[PBEsol on HSE06 geometries] alpha-Al2O3 in R-3c, Ge on Al's site next to La on Al's site, charge +2, spin 1/2, about C1 symmetry: net spin on all the Al atoms = -0.01 electrons, net spin on all the Ge atoms = 0.00 electrons, net spin on all the La atoms = 0.04 electrons, net spin on all the O atoms = 0.97 electrons
[r2SCAN on HSE06 geometries] w-AlN, zinc–calcium defect pair (Zn(Al)–Ca(Al)), charge +1, spin 3/2, about Cs symmetry (remark: a state with opposed spins is lower; the ground state is unsure): net spin on all the Al atoms = -0.01 electrons, net spin on all the Ca atoms = 0.12 electrons, net spin on all the N atoms = 2.84 electrons, net spin on all the Zn atoms = 0.05 electrons